- yttrium uranium plutonium nitride (Y$_{2}$UPu$_{3}$N$_{6}$) [No. 12]: DFT-r2SCAN energy separation to the next valence band of the same spin 0.03 eV
- Cs4Y3NpS8 [R-3m]: r2SCAN+rVV10 energy separation to the next valence band of the same spin 0.03 eV
- cerium nickel fluoride (CeNi$_{2}$F$_{8}$) [No. 12]: r2SCAN+U energy separation to the next valence band of the same spin 0.28 eV
- lanthanum copper molybdenum oxide (La$_{4}$Cu$_{3}$MoO$_{12}$) [No. 11]: DFT-r2SCAN energy separation to the next valence band of the same spin 0.06 eV
- Rb3Sc2NpTe6 [C2/m]: r2SCAN+rVV10 energy separation to the next valence band of the same spin 0.18 eV
- CuInPuS3 [Cmcm]: DFT-r2SCAN energy separation to the next valence band of the same spin 0.02 eV
- gadolinium indium oxide (Gd$_{3}$InO$_{6}$) [No. 148]: DFT-r2SCAN energy separation to the next valence band of the same spin 0.00 eV
- C12H16Br4CuN2 [P-1]: r2SCAN+rVV10 energy separation to the next valence band of the same spin 0.10 eV
- potassium strontium plutonium oxide (K$_{3}$Sr$_{2}$PuO$_{6}$) [No. 12]: DFT-r2SCAN energy separation to the next valence band of the same spin 0.00 eV
- Ca1 Cu1 O5 Te1 [No. 15]: DFT-r2SCAN energy separation to the next valence band of the same spin 0.00 eV
- KLiTcF6 [P-31c]: DFT-r2SCAN energy separation to the next valence band of the same spin 0.00 eV, energy spacing ΔE between the α- and β-spin valence-band tops 2.84 eV
- beta-AgCuPO$_{4}$: DFT-r2SCAN energy separation to the next valence band of the same spin 0.00 eV
- Co1 H1 O5 P1 [No. 2]: r2SCAN+U energy separation to the next valence band of the same spin 0.00 eV
- Cl2 Eu1 F2 Sr1 [No. 99]: DFT-r2SCAN energy separation to the next valence band of the same spin 0.00 eV
- GaCrSe3 [Pnma]: DFT-r2SCAN energy separation to the next valence band of the same spin 0.00 eV
- barium magnesium ruthenium oxide (Ba$_{3}$MgRu$_{2}$O$_{9}$) [No. 164]: DFT-r2SCAN energy separation to the next valence band of the same spin 0.03 eV
- lithium cobalt tin oxide (Li$_{2}$CoSn$_{3}$O$_{8}$) [No. 166]: r2SCAN+U energy separation to the next valence band of the same spin 0.00 eV
- potassium silver manganese chloride (K$_{3}$AgMnCl$_{6}$) [No. 167]: r2SCAN+U+rVV10 energy separation to the next valence band of the same spin 0.00 eV
- Cr1 P2 S7 Tl1 [No. 5]: DFT-r2SCAN energy separation to the next valence band of the same spin 0.05 eV
- nickel niobium oxide (NiNb$_{2}$O$_{6}$) [No. 150]: r2SCAN+U energy separation to the next valence band of the same spin 0.00 eV
- CdNiGa4O8 [R3m]: r2SCAN+U energy separation to the next valence band of the same spin 0.00 eV
- barium indium molybdenum oxide (Ba$_{2}$InMoO$_{6}$) [No. 139]: r2SCAN+U energy separation to the next valence band of the same spin 1.45 eV
- LiSrLa3MnO8 [Amm2]: r2SCAN+U energy separation to the next valence band of the same spin 0.10 eV
- NaU(SO$_{4}$)$_{2}$·H$_{2}$O [No. 154]: r2SCAN+U energy separation to the next valence band of the same spin 0.00 eV